Calculated properties

δ3-molybdenum mononitride (ε_biax = +1% in the (0001) plane) was studied in MACE-MPA-0 (machine-learned potential), where its ΔE vs. the undeformed cell equals 3.121 meV per atom and its half-trace of the in-plane stress tensor (compression negative) equals 4.871 GPa.
Within GGA-PBE, ordered In0.4Ga0.6Sb in C2, No. 5 is found to have a volumetric mass density of 5.358 g/cm³, a mean nearest-neighbor separation of 2.730 angstrom, a lattice parameter a of 14.23 angstrom, a cell length b of 6.385 angstrom, a lattice parameter c of 10.07 angstrom and an angle between the a and c axes of the conventional cell of 134.8 degrees.